DFT results

When the band of the bend of GeH bonded to B, Ge and two Si (2 modes per cell) at the reacting site after the step BH3(g) → BH2* + H* (at the two atoms of one dimer (bare Ge and bare Ge)) on clean Si(001)-2×1 (2.4 nm² cell) is calculated with r²SCAN+rVV10 (remark: not checked against measurements; this method's intensities are noisy on Si and Ge, and weak ones by twofold or more; the product may have lower forms), the absolute IR intensity A per cell (E-field perpendicular to the surface) is 0.3 km/mol.
When the band of the antisymmetric C-H stretch of CH3 bonded to Si (4 modes per cell) at the reacting site after the step O-H* + SiMe2(NMe2)2 → O-SiMe2(NMe2)* + HNMe2 on (101)-oriented alpha-cristobalite SiO2 with 4.9 Q3 Si-OH surface sites per nm² (cell area 1.6 nm²) is calculated with DFT (PBEsol) (remark: not checked against measurements; the product may have lower forms; rough, from few k-points), the per-cell infrared absorption intensity summed over x and y in the surface plane is 10 km/mol.